PBEsol run on monoclinic GeSi2O6 (No. 5) (remark: doubtful) finished: hole mass (harmonic mean over directions) = 3.417 m_e
PBE+D4 run on rhombohedral Cu2MgSi2O6 (No. 148) (remark: doubtful) finished: hole mass (harmonic mean over directions) = 4.059 m_e
WC run on monoclinic WMoO6 (No. 11), biaxial ε∥ = +2%, (001) plane finished: hole mass (harmonic mean over directions) = 1.781 m_e
PBE run on spinel magnesium gallate, +2% biaxial strain parallel to (001), zero out-of-plane strain (remark: doubtful) finished: hole mass (harmonic mean over directions) = 1.512 m_e
vdW-DF2 run on cubic PbSnHfZrO6 (No. 216) finished: hole mass (harmonic mean over directions) = 0.468 m_e
vdW-DF-cx run on InGa3Se3S (P3m1), -1% biaxial strain in the (0001) plane finished: hole mass (harmonic mean over directions) = 0.224 m_e, energy relative to the unstrained cell = 1.669 meV/atom, mean in-plane stress, positive in tension = -1.026 GPa
revPBE run on Ga2AlP3 (Cmc21), +0.8% biaxial strain in the (100) plane finished: hole mass (harmonic mean over directions) = 0.328 m_e
revPBE+D3(BJ) run on tetragonal Li2HgI4 (No. 82) finished: hole mass (harmonic mean over directions) = 0.639 m_e, shear modulus (Hill average) = 5.56 GPa, Young's modulus (Hill average) = 15.09 GPa, elastic constant C11 = 21.85 GPa, elastic constant C12 = 16.26 GPa
PBE+D3 run on orthorhombic CsGeBr2I (No. 38) finished: hole mass (harmonic mean over directions) = 0.124 m_e
PBE run on monoclinic Cs3GaP2 (No. 15) (remark: doubtful) finished: hole mass (harmonic mean over directions) = 2.152 m_e
r2SCAN+rVV10 run on trigonal PbCdSe2 (No. 156) finished: hole mass (harmonic mean over directions) = 0.640 m_e
rev-vdW-DF2 run on tetragonal CdSnO2 (No. 129) finished: hole mass (harmonic mean over directions) = 0.783 m_e